First-principles data

Compound  Space group  Case  Functional  Result
tetragonal YGe2  I41/amd, tetragonal  -  WC  mean density of states in a window of roughly ±0.2 eV centred on E_F 0.344 states/eV per atom
tetragonal ordered Hf0.5Zr0.5Si  P4/mmm, tetragonal  ε = +3% along [100], all other strain components zero  SCAN  mean density of states in a window of roughly ±0.2 eV centred on E_F 0.219 states/eV per atom; average v_F 4.188 10⁵ m/s; E_strain 8.787 meV per atom; axial stress under uniaxial loading (tensile positive) 5.003 GPa